According to G0W0+BSE, h-boron nitride [P63/mmc, hexagonal] has a binding energy of the lowest Q = 0 exciton of 0.806 eV, a lowest optically allowed excitonic transition energy of 6.119 eV and a real part of the complex refractive index at 589 nm with excitonic effects of 2.069. As measured, it has an exciton binding energy of 150 meV (hexagonal, approximate) and a refractive index of 1.8 (hexagonal (graphite-like), 300 K, infrared).
According to PET-OMAD-S (machine-learned potential), BaY3Pd [Pm-3m] has a modulus of rigidity (Hill average) of 22.97 GPa, a Hill Young's modulus EH of 58.67 GPa, an elastic tensor component C11 of 87.17 GPa, an elastic tensor component C12 of 22.20 GPa, an elastic tensor component C44 of 18.16 GPa and a Poisson's ratio (Voigt–Reuss–Hill average) of 0.277.
According to CAM-B3LYP, Sr3Ag2Mg2P4 [P-3m1, trigonal] ((10-10) plane strained biaxially by -2%) has a calculated smallest valence-to-conduction band gap at the same k-point of 3.881 eV, a strain energy of 8.153 meV atom⁻¹ and a direction-averaged in-plane stress σip (positive for tension) of -2.691 GPa.
At the HISS level, zinc blende cobalt mononitride (remark: without LO-TO splitting) shows a top zone-centre optical mode of 693 cm-1.
At the AM05 level, NbPtIr4 [F-43m, cubic] shows a N(E) within ~0.2 eV of EF of 1.172 states/eV per atom.
At the OFR2 level, MgTiRuIr [F-43m, cubic] ((111) plane strained biaxially by -1%) shows a N(E) within ~0.2 eV of EF of 0.679 states/eV per atom, a mean magnitude of the group velocity on the Fermi surface of 4.519 10⁵ m/s, a strain energy of 3.355 meV atom⁻¹ and a direction-averaged in-plane stress σip (positive for tension) of -3.502 GPa.
According to PBEsol, TaCr2N [Cmmm, orthorhombic] has a ΔEf of -0.50 eV atom⁻¹.
At the PET-MAD-S 1.6+D3(BJ) (machine-learned potential) level, SrAl2S2Se2 [Cccm] shows a ΔEf of -1.63 eV atom⁻¹.
According to r2SCAN, MnNi3S4 [P-43m] (-2.25% biaxial strain in the (110) plane) has a mass density of 4.594 g/cm³, an average nearest-neighbor distance of 2.152 Å, a shortest Mn–neighbor distance in the first coordination shell of 2.139 Å, a maximum first-shell Mn–neighbour separation r_max of 2.142 Å and a perpendicular strain ε⊥ along the (110) normal of 2.037 %.
At the HSE06 level, Ba2CuAu [P63/mmc, hexagonal] (under uniaxial strain of +1.5% in the [1-100] direction, other dimensions fixed) shows a calculated band gap Eg of 0.00 eV.
At the HSE06 level, MnAu2Ga [Fm-3m, cubic] shows a N(E) within ~0.2 eV of EF of 0.282 states/eV per atom, an electron spin polarization in an energy window around EF of -18.86 % and a largest local spin magnetic moment μ_spin of 4.485 μB.
At the r2SCAN level, Mg2CuGa3 [Pmm2] shows an atomic volume of 17.0 Å³ per atom.
At the ωB97X level, GeSi5C6 [P3m1, trigonal] (at the lattice parameters of SnSi5C6) shows a calculated band gap Eg of 7.55 eV.
At the PBEsol level, ordered Sr0.5Ca0.5O [R-3m, rhombohedral] (remark: without LO-TO splitting) shows a top zone-centre optical mode of 447 cm-1.
According to r2SCAN, Hf2ZrSe4S2 [Cm] has an average distance from S to its 3 nearest neighbors of 2.553 Å and an average distance from Se to its 3 nearest neighbors of 2.667 Å.
According to r2SCAN, ZrAl2Ga [P4/mmm, tetragonal] (at the lattice parameters of ZrZn2Ga) has an average nearest-neighbor distance of 2.819 Å and a mean distance d_avg of the 12 nearest atoms from the Al site of 2.852 Å.